Calculated properties

Task: estimate the ωB97M-V/SMD//B3LYP-D4 result for the aqueous cleavage of the Si-O bond of SiH2(SiH3)-OH (a cluster model of silicon) by water (helped by H3PO4) (3 further explicit waters, etchant at 1 mol/L, associative path) (remark: this method missed its lab check; in ωB97M-V/SMD it lies below a neighboring minimum, so is no barrier from that side).
Answer: Gibbs energy of the first transition state relative to the separated reactants (Si-O forms and H transfer, 25 °C) 55.2 kJ/mol

Task: estimate the ωB97M-V/C-PCM//B3LYP-D4 result for the aqueous oxidation of the Si-P bond of SiH2(OH)-PH2 (a cluster model of phosphorus-doped silicon) by peracetic acid with HF (3 further explicit waters, etchant at 1 mol/L, its parts already together, multistep oxidation) (remark: this method missed its lab check; in ωB97M-V/SMD it lies below a neighboring minimum, so is no barrier from that side).
Answer: Gibbs energy of the first transition state relative to the separated reactants (Si-O forms and H transfer, 25 °C) 60.7 kJ/mol

Task: estimate the ωB97M-V/C-PCM//B3LYP-D4 result for Si(OH)F2-OH(aq) hydrolysis via Si–O scission (3 further explicit waters, in pure water, associative path) (remark: this method missed its lab check; the vibrations don't confirm a saddle).
Answer: Gibbs energy of the first transition state relative to the separated reactants (Si-O forms, 25 °C) 28.5 kJ/mol and Gibbs energy of the fourth transition state relative to the separated reactants (Si-O breaks, 25 °C) 27.9 kJ/mol

Task: estimate the r2SCAN-D4/SMD//B3LYP-D4 result for the aqueous oxidation of the Ge-Ge bond of Ge(OGeH3)3-GeH3 (a cluster model of germanium under its native oxide) by peracetic acid (3 further explicit waters, etchant at 1 mol/L, multistep oxidation) (remark: this method missed its lab check; a structure keeps a stray imaginary mode; the vibrations don't confirm a saddle).
Answer: Gibbs energy of the first transition state relative to the separated reactants (Ge-O forms and 2 H transfers, 25 °C) 68.7 kJ/mol

Task: estimate the ωB97M-V/C-PCM//B3LYP-D4 result for Ge–Ge bond scission by HF2⁻ in water for the germanium model cluster Ge(OH)F2–GeH3 (3 further explicit waters, etchant at 1 mol/L, associative path) (remark: this method missed its lab check; no saddle was found, so a constrained structure stands in for it).
Answer: Gibbs energy of the first transition state relative to the separated reactants (Ge-F forms, 25 °C) 22.7 kJ/mol

Q: What does ωB97M-V/C-PCM//B3LYP-D4 give for the wet chemical oxidation of the Si-Ge bond in SiGe (cluster model SiH2(GeH3)-GeH3) by aqueous H2O2 (6 further explicit waters, etchant at 1 mol/L, multistep oxidation) (remark: this method missed its lab check; in ωB97M-V/SMD it lies below a neighboring minimum, so is no barrier from that side)?
A: The Gibbs energy of the first transition state relative to the separated reactants (Si-O forms and H transfer, 25 °C) is 92.9 kJ/mol.

Task: estimate the LC-ωPBE-D3(BJ)/SMD//B3LYP-D4 result for the reaction of F⁻ with SiF3-CH2OH in water that breaks the Si-C bond (cluster model of an as-made or post-plasma low-k film) (3 further explicit waters, etchant at 1 mol/L, associative path) (remark: this method missed its lab check; no saddle was found, so a constrained structure stands in for it).
Answer: Gibbs energy of the first transition state relative to the separated reactants (Si-F forms, 25 °C) 32.4 kJ/mol

Q: What does r2SCAN-D4/SMD//B3LYP-D4 give for Si–N bond cleavage by H3PO4 together with H3O⁺ in the silicon nitride cluster model Si(NH2)F2-NHSiH3 in aqueous solution (3 further explicit waters, etchant at 1 mol/L, its parts already together, associative path) (remark: this method missed its lab check; the vibrations don't confirm a saddle)?
A: The Gibbs energy of the first transition state relative to the separated reactants (Si-O forms, 25 °C) is 22.8 kJ/mol.

Task: estimate the ωB97M-V/C-PCM//B3LYP-D4 result for the aqueous cleavage of the B-O bond of BF2-OSi(OH)3 (a cluster model of borosilicate glass) by F⁻ with NH4⁺ (3 further explicit waters, etchant at 1 mol/L, its parts already together, associative path) (remark: this method missed its lab check; no saddle was found, so a constrained structure stands in for it; in ωB97M-V/SMD it lies below a neighboring minimum, so is no barrier from that side).
Answer: Gibbs energy of the first transition state relative to the separated reactants (B-O forms and 2 H transfers, 25 °C) 6.1 kJ/mol

Task: estimate the DLPNO-CCSD(T)/CBS//B3LYP-D4 plus ωB97M-V/SMD solvation result for the wet-etch reaction in which NH3 in water breaks the Si-Si bond of silicon modeled as a Si(SiH3)2(OH)-SiH3 cluster (3 further explicit waters, etchant at 1 mol/L, associative path) (remark: this method missed its lab check; no saddle was found, so a constrained structure stands in for it).
Answer: Gibbs energy of the first transition state relative to the separated reactants (Si-N forms, 25 °C) 63.9 kJ/mol and Gibbs energy of the second transition state relative to the separated reactants (Si-Si breaks, 25 °C) 130.2 kJ/mol

Q: What does LC-ωPBE-D3(BJ)/SMD//B3LYP-D4 give for the aqueous oxidation of the Ge-Si bond of GeH2(OH)-SiH3 (a cluster model of SiGe) by H2O2 with HCl (3 further explicit waters, etchant at 1 mol/L, its parts already together, multistep oxidation) (remark: this method missed its lab check; in ωB97M-V/SMD it lies below a neighboring minimum, so is no barrier from that side)?
A: The Gibbs energy of the first transition state relative to the separated reactants (Si-O forms and H transfer, 25 °C) is 66.8 kJ/mol.

Q: What does ωB97M-V/C-PCM//B3LYP-D4 give for the wet chemical oxidation of the Al-As bond in AlAs (cluster model Al(OH)2(H2O)-AsH2) by aqueous Br2 (3 further explicit waters, etchant at 1 mol/L, multistep oxidation) (remark: this method missed its lab check; no saddle was found, so a constrained structure stands in for it; in ωB97M-V/SMD it lies below a neighboring minimum, so is no barrier from that side; includes the metal's uptake of water; the metal may hold too few waters)?
A: The Gibbs energy of the first transition state relative to the separated reactants (As-Br forms and Br-Br breaks, 25 °C) is -3.8 kJ/mol and the Gibbs energy of the second transition state relative to the separated reactants (As-O forms, 25 °C) is -192.9 kJ/mol.

Task: estimate the ωB97M-V/C-PCM//B3LYP-D4 result for the reaction of HF2⁻ with Ge(OGeH3)2(GeH3)-GeH3 in water breaking the Ge-Ge bond (cluster model of Ge under native GeOx) (3 further explicit waters, etchant at 1 mol/L, direct path with no adduct) (remark: this method missed its lab check; no saddle was found, so a constrained structure stands in for it).
Answer: Gibbs energy of the first transition state relative to the separated reactants (Ge-F forms and Ge-Ge breaks, 25 °C) 114.9 kJ/mol

Q: What does ωB97M-V/SMD//B3LYP-D4 give for the aqueous oxidation of the In-As bond of In(OH)2(H2O)-AsH2 (a cluster model of InAs) by Cl2 (3 further explicit waters, etchant at 1 mol/L, multistep oxidation) (remark: this method missed its lab check; no saddle was found, so a constrained structure stands in for it; in ωB97M-V/SMD it lies below a neighboring minimum, so is no barrier from that side; includes the metal's uptake of water; the metal may hold too few waters)?
A: The Gibbs energy of the first transition state relative to the separated reactants (In-Cl forms, As-Cl forms and Cl-Cl breaks, 25 °C) is 0.4 kJ/mol.

Q: What does PBE0-D3(BJ)/SMD//B3LYP-D4 give for the aqueous oxidation of the Si-Si bond of SiH(OSiH3)(SiH3)-SiH3 (a cluster model of silicon's native oxide) by H2O2 with NH3 (3 further explicit waters, etchant at 1 mol/L, its parts already together, multistep oxidation) (remark: this method missed its lab check; in ωB97M-V/SMD it lies below a neighboring minimum, so is no barrier from that side)?
A: The Gibbs energy of the first transition state relative to the separated reactants (Si-O forms and H transfer, 25 °C) is 34.7 kJ/mol.

Task: estimate the ωB97M-V/C-PCM//B3LYP-D4 result for the aqueous cleavage of the Si-Ge bond of Si(OH)-Ge at a corner of a ten-atom cage cut from silicon and capped with H, as on a (111) face, with Si elsewhere (a cluster model of SiGe) by water (3 further explicit waters, in pure water, direct path with no adduct) (remark: this method missed its lab check; in ωB97M-V/SMD it lies below a neighboring minimum, so is no barrier from that side).
Answer: Gibbs energy of the first transition state relative to the separated reactants (Si-O forms, Si-Ge breaks and H transfer, 25 °C) 75.1 kJ/mol

Q: What does ωB97M-V/C-PCM//B3LYP-D4 give for the aqueous cleavage of the Si-Si bond of SiH3-SiH3 (a cluster model of silicon) by water (4 further explicit waters, in pure water, associative path) (remark: this method missed its lab check; in ωB97M-V/SMD it lies below a neighboring minimum, so is no barrier from that side)?
A: The Gibbs energy of the first transition state relative to the separated reactants (Si-O forms and 2 H transfers, 25 °C) is 122.9 kJ/mol.

Q: What does LC-ωPBE-D3(BJ)/SMD//B3LYP-D4 give for the aqueous cleavage of the Ge-N bond of GeF3-NH2 (a cluster model of the oxidised surface of a nitride of Ge) by water (3 further explicit waters, in pure water, associative path) (remark: this method missed its lab check; no saddle was found, so a constrained structure stands in for it)?
A: The Gibbs energy of the first transition state relative to the separated reactants (Ge-O forms, 25 °C) is 28.9 kJ/mol.

Task: estimate the r2SCAN-D4/SMD//B3LYP-D4 result for the Si-H cleavage reaction between the F⁻ anion and silicon in aqueous media (cluster model: Si(SiH3)3-H) (no further explicit waters, etchant at 1 mol/L, associative path) (remark: this method missed its lab check; the vibrations don't confirm a saddle; with so few waters the separated reactants lie too high, so the etchant seems too reactive).
Answer: Gibbs energy of the first transition state relative to the separated reactants (Si-F forms, 25 °C) 4.1 kJ/mol

Q: What does ωB97M-V/C-PCM//B3LYP-D4 give for F⁻ attack on the Si-Si bond of SiH3-SiH3 in aqueous solution (silicon cluster model) (1 further explicit water, etchant at 1 mol/L, associative path) (remark: this method missed its lab check; in ωB97M-V/SMD it lies below a neighboring minimum, so is no barrier from that side; with so few waters the separated reactants lie too high, so the etchant seems too reactive)?
A: The Gibbs energy of the first transition state relative to the separated reactants (Si-F forms, 25 °C) is 19.1 kJ/mol.

Q: What does ωB97M-V/SMD//B3LYP-D4 give for the aqueous reaction Si(NH2)F2-NHSiH3 + F⁻ + NH4⁺ (Si–N cleavage, silicon nitride cluster model) (3 further explicit waters, etchant at 1 mol/L, its parts already together, associative path) (remark: this method missed its lab check; the vibrations don't confirm a saddle)?
A: The Gibbs energy of the first transition state relative to the separated reactants (Si-F forms, 25 °C) is 28.0 kJ/mol.